[r²SCAN-L] Y2S3 in Fddd, +1% biaxial strain in the (001) plane: theoretical minimum direct band gap = 2.148 eV [experimental value: unstrained Y2S3 (monoclinic, P21/m): band gap 2.58 eV]
[DFT-PBEsol] Lu6Se5 (lutetium selenide) in C2/m, #12, (001) in-plane biaxial strain of +0.8%: atomic volume = 23 Å³ per atom
[DFT-HSE06] Ti-V-W compound TiV2W in Immm, #71, (100) in-plane biaxial strain of -2%: atomic volume = 14 Å³ per atom
[DFT-HSE06] YTaBi2O8 (yttrium tantalum bismuth oxide) in Cmm2, #35 (remark: doubtful: it includes the strain energy of another functional's geometry): energy difference ΔE with respect to the Cmmm ordered configuration = -44.81 meV atom⁻¹
[DFT-r2SCAN] Cu2 Se3 Si1 in Cc, #9, (010) in-plane biaxial strain of -0.8%: first-shell Cu bond distance (max.) = 2.445 Å, perpendicular strain ε⊥ along the (010) normal = 0.598 %
[DFT-PBEsol] Ag1 Ge2 P3 in Imm2, #44: Debye characteristic temperature from elastic data = 338.5 K
[OFR2] Ta-Pt-Ga compound TaPt6Ga in P4/mmm, #123: average DOS within approximately ±0.4 eV of the Fermi level = 0.312 states/eV per atom
[PBEsol+SOC] Hf-Ir-Sn compound HfIr6Sn in P4/mmm, #123: theoretical electronic band gap = 0.0 eV